Calculated properties

BEEF-vdW predicts that Rb2PdF6 (Fm-3m) has a calculated lowest direct band-gap energy E_dir of 2.478 eV. hybrid DFT (HSE06) predicts that the (010) surface of CuTiGe (Pnma) (3.8 Å film) has a DOS within ~0.2 eV of E_F of 0.535 states/eV per atom.